We ran GGA-PBEsol on PtPd2NiSi4 [P4mm] (-1.2% biaxial strain in the (001) plane) and found that its E<sub>strain</sub> is 3.742 meV atom⁻¹ and its direction-averaged in-plane stress σ<sub>ip</sub> (positive for tension) is -3.690 GPa.